First-principles data

According to rVV10, CdMgCl2 (space group R-3m, rhombohedral) has a unit cell dimension a of 3.599 angstrom, a c lattice constant of 29.80 angstrom, a D_calc of 3.094 g cm⁻³, a mean distance to the closest neighbouring atom of 2.771 angstrom and a shortest Cd–X distance (X any atom) of 3.566 angstrom. At the DFT-PBEsol level, Ti2HfC (space group P63/mmc) shows a heat of formation of -0.49 eV per atom.